When cotunnite-type titanium(IV) oxide is calculated with r²SCAN, the softest optical mode frequency at q = 0 (negative if unstable) is 100.1 1/cm, the relative permittivity εr (electronic contribution, averaged over directions) is 8.658 and the polarization-averaged long-wavelength refractive index is 2.942. As measured, TiO2 (anatase, I41/amd) has a refractive index of 2.554 (at 589 nm). As measured, TiO2 (rutile, P42/mnm) has an electronic permittivity of 7.3 (square of refractive index).
When Sn2GeSi (P-4m2) is calculated with PET-MAD-S 1.6 (machine-learned potential), the atomic volume is 28.2 Å3/atom.
We ran PBEsol on InGa4As5 (I-4) and found that its atomic volume is 23.7 Å3/atom.
We ran r²SCAN on La2GeSiO7 (Cm) and found that its E_form is -3.09 eV per atom.
When InGaS2 (P-6m2) (+1.5% biaxial strain in the (0001) plane) is calculated with PBE0@PBE, the calculated electronic band gap is 2.22 eV.
We ran PBEsol on TaTiV2O8 (Cm) (-3% biaxial strain in the (001) plane) and found that its highest spin magnetic moment among all atomic sites is 1.047 μ_B and its ⟨σ∥⟩ (tension positive) is -11.57 GPa.
We ran PBE+D3(BJ) on zirconium(IV) iodide (ZrI4) (P2/c) (-2.4% uniaxial strain along [100]) and found that its atomic volume is 39.4 Å3/atom.
We ran RPBE on a 2D slab of boron monoarsenide (BAs) and found that its ionisation energy is 4.85 eV.